DFT results

| compound | system | method | result |
|---|---|---|---|
| gaseous AlH(NMe2)2 | name: bis(dimethylamido)hydridoaluminium | ωB97X-D3(BJ) | distance from central Al to ligand H 1.582 Å; distance from central Al to ligand N 1.777 Å; angle subtended at Al by H and N 118 °; angle between two Al–N bonds 123 ° |
| transition state of the gas-phase ligand exchange WH2Cp2 + Al(CH3)2Cl → WHCp2Cl + AlH(CH3)2 | on the singlet potential energy surface | ωB97X-D3(BJ) | r(Al–H) for the bond being formed 1.63 Å; forming-bond Al-H Mayer BO 0.64 |
| gas-phase formation of Al(SiH3)(CH3)2 and H2 from AlH(CH3)2 and SiH4 by silylation | - | ωB97X-D3(BJ) | Al–H interatomic distance for the bond that reacts in the first reactant 1.59 Å; Mayer bond order of the first reactant's reacting aluminum–hydrogen bond 0.94; Hirshfeld atomic charge on aluminum in reactant 1 0.55 e; d(H–Si) of the reacting bond in the second reactant 1.48 Å; second-reactant Mayer bond order for the H–Si bond that undergoes reaction 0.96 |
| gaseous AlH2(OEt)⁺ | doublet, cation of: ethoxodihydridoaluminium | ωB97X-D3(BJ) | distance from central Al to ligand H 1.556 Å; internuclear separation R(Al–O) 1.824 Å; angle between two Al–H bonds 145 °; angle subtended at Al by H and O 108 ° |
| transition state of the gas-phase ligand exchange SiHCl3 + Al(N(CH3)2)3 → SiCl3N(CH3)2 + AlH(N(CH3)2)2 | on the singlet potential energy surface | ωB97X-D3(BJ) | r(Al–H) for the bond being formed 2.11 Å; forming-bond Al-H Mayer BO 0.16 |
| gaseous AlHCl2⁺ | doublet, cation of: dichlorohydridoaluminium | ωB97X-D3(BJ) | internuclear separation R(Al–H) 2.083 Å; distance from central Al to ligand Cl 2.005 Å; angle between two Al–Cl bonds 165 °; minimum bond angle θ(Cl–Al–H) 97 °; largest Cl–Al–H bond angle 98 ° |
| gas-phase ligand exchange Al(CH3CH(CH3)O)(CH3)2 + BH3 → AlH(CH3CH(CH3)O)(CH3) + BH2CH3 | - | ωB97X-D3(BJ) | interatomic distance R(Al-H) of the newly created bond in the first product 1.59 Å; Al–H Mayer bond order in the first product (new bond) 0.96; charge on Al in the first product from Hirshfeld population analysis 0.58 e; B-C distance (new bond, second product) 1.56 Å; B–C Mayer bond order in the second product (new bond) 1.16; Hirshfeld partial charge q(B) in the second product 0.18 e |
| gaseous [AlHCl2]2 | - | PBE0-D3(BJ) | Al-H internuclear separation (center-ligand) 1.559 Å; shortest centre–ligand Al–Cl bond length 2.090 Å; max. Al-Cl bond length (central atom to ligand) 2.283 Å; IAO atomic charge at the Al centre 0.85 e; net atomic charge of the central aluminum atom by Bader partitioning 2.35 e; d(M···M), M = central atom 3.200 Å |
| gaseous AlH2(hmds) | name: (bis(trimethylsilyl)amido)dihydridoaluminium | ωB97X-D3(BJ) | distance from central Al to ligand H 1.584 Å; internuclear separation R(Al–N) 1.784 Å; angle between two Al–H bonds 120 °; angle subtended at Al by H and N 120 ° |